First-principles data

With DFT-r2SCAN, we obtain for the point defect B$_\text{Al}$ in CuAu-ordered Ga$_{0.5}$Al$_{0.5}$As (ordered phase of the alloy) a distance from the B atom to its nearest neighbour, As (charge 0) of 2.16 Å and a displacement of the B atom from the lattice site (charge 0) of 0.01 Å.
With r²SCAN+rVV10, we obtain for the point defect B$_\text{i}$ in monoclinic As$_{2}$Te$_{3}$ (remark: this charge state isn't settled) a distance from the B atom to its nearest neighbour, As (charge +3) of 2.05 Å, a distance from the B atom to its nearest neighbour, As (charge +2) of 2.07 Å, a distance from the B atom to its nearest neighbour, As (charge +1) of 2.05 Å and a distance from the B atom to its nearest neighbour, As (charge -2) of 2.09 Å.